Computed values

Crystal; Space group; Case; Method; Remark; Result; experimental value
BeZnSeTe; P3m1; +0.75% (0001) biaxial strain; PBE+D3(BJ); -; "E_strain 0.847 meV atom⁻¹; mean biaxial stress (tension positive) 1.003 GPa"; -
Hf₂Nb₂TaC₅; R3m; -; LAK; doubtful: it includes the strain energy of another functional's geometry; E_form -0.83 eV per atom; -
ZnSnO2; P4/nmm; -; rev-vdW-DF2; doubtful; "D_calc 5.936 g/cm^3; unit-cell edge length c 8.009 Å"; -
α-quartz germanium dioxide; P3₁21; -; PBE; doubtful: it includes the strain energy of another functional's geometry; E_form -1.55 eV per atom; formation enthalpy -551 kJ/mol (hexagonal, 298 K)